Computed values

Crystal  System  Method  Remark  Result
gas-phase reaction Hf(NHtBu)(OMe)3 → Hf(OMe)3 + NHtBu  -  PBE0-D3(BJ)  not checked against measurements  bond dissociation enthalpy (BDE) at 298 K 392.1 kJ/mol; reaction entropy at 298 K and 1 bar 219 J/(mol K)
gas-phase reaction Fe(acnac)3 → Fe(acnac)2 + acnac  acnac: 4-methylamino-3-penten-2-onato  r2SCAN-D4//PBE0-D3(BJ)  not checked against measurements; the functionals disagree widely; a ground state's spin is unsure  bond dissociation enthalpy (BDE) at 298 K 220.0 kJ/mol
gas-phase reaction GeCl3(StBu) → GeCl3 + StBu  -  ωB97M-V//PBE0-D3(BJ)  not checked against measurements  bond dissociation enthalpy (BDE) at 298 K 296.9 kJ/mol; Δ_rG (298 K, 1 bar) 242 kJ/mol; Δ_rG (500 K, 1 bar) 202 kJ/mol; Δ_rG (700 K, 1 bar) 163 kJ/mol
gas-phase reaction BMe(NMe2)2 → B(NMe2)2 + Me  -  ωB97M(2)//PBE0-D3(BJ)  not checked against measurements  bond dissociation enthalpy (BDE) at 298 K 425.1 kJ/mol
gas-phase reaction SnCl3(OSiMe3) → SnCl3 + OSiMe3  -  r2SCAN-D4//PBE0-D3(BJ)  not checked against measurements  bond dissociation enthalpy (BDE) at 298 K 352.3 kJ/mol
gas-phase reaction GeCl4(SMe2) → GeCl4 + Me2S  -  PBE0-D3(BJ)  not checked against measurements; a ligand is only loosely held  bond dissociation enthalpy (BDE) at 298 K 14.6 kJ/mol; reaction entropy at 298 K and 1 bar 129 J/(mol K)
gas-phase reaction RhCl → Rh + Cl  -  CCSD(T)//PBE0-D3(BJ)  not checked against measurements; spin-orbit coupling is treated only roughly; a ground state's spin is unsure; the program warned about an electronic state  bond dissociation enthalpy (BDE) at 298 K 381.6 kJ/mol
gas-phase reaction MoO2Cl2(PH3) → MoO2Cl2 + PH3  -  ωB97M(2)//PBE0-D3(BJ)  this method missed its lab check  bond dissociation enthalpy (BDE) at 298 K 22.4 kJ/mol
gas-phase reaction TeH(iBu) → TeH + iBu  -  r2SCAN-D4//PBE0-D3(BJ)  spin-orbit coupling is treated only roughly  bond dissociation enthalpy (BDE) at 298 K 196.7 kJ/mol
the gas-phase reaction WO2(NMe2)2 → WO2(NMe2) + NMe2  -  CCSD(T)//PBE0-D3(BJ)  not checked against measurements  bond dissociation enthalpy (BDE) at 298 K 370.1 kJ/mol
the gas-phase reaction PMe → P + Me  -  r2SCAN-D4//PBE0-D3(BJ)  -  bond dissociation enthalpy (BDE) at 298 K 265.8 kJ/mol
the gas-phase reaction Cr(CO)5(PEt3) → Cr(CO)5 + PEt3  -  CCSD(T)//PBE0-D3(BJ)  the program warned about an electronic state  bond dissociation enthalpy (BDE) at 298 K 224.3 kJ/mol